First-principles data

| compound | symmetry | system | method | result |
|---|---|---|---|---|
| ScCu2GaO4 | P-3m1 | +0.8% uniaxial strain along [0001] | PBEsol | unit-cell parameter a 3.083 Å; c 11.48 Å; crystallographic density Dx 5.371 g/cm³; mean nearest-neighbour distance 1.892 Å; shortest Ga–neighbor distance in the first coordination shell 2.033 Å; d_max from Ga to its first coordination shell 2.033 Å |
| TiGe2O6 | C2 | +0.75% biaxial strain in the (001) plane | PBEsol | ΔE vs. the undeformed cell 0.089 meV atom⁻¹; mean in-plane normal stress in the tension-positive convention 0.320 GPa |